Computed values

Compound, System, Theory, Remark, Copper–oxygen bond length [Å], Shortest Cu(adsorbate)–Al(surface) bond length [Å], Length of the longest bond from copper to surface aluminum [Å], z − z(top heavy atom of the adsorbate-free surface) [Å]
pristine Al(111), "Cu atom (in C5H7CuO2; bonded to O, and to 3 Al of the surface) of the adsorbed product of the step Cu(acac)2 → Cu(acac)* + acac*, coverage 0.91 × 10¹⁴ cm⁻²", r²SCAN+rVV10, the product may have lower forms, 1.92, 2.40, 2.51, 1.7